Simulation summary

CoFeIr₂ (I4̄m2), (111) slab
functional: DFT-r2SCAN
surface energy γ: 2.45 J/m^2

Nb2Fe (I4/mmm), (116) surface
functional: DFT-r2SCAN
surface energy γ: 2.53 J/m^2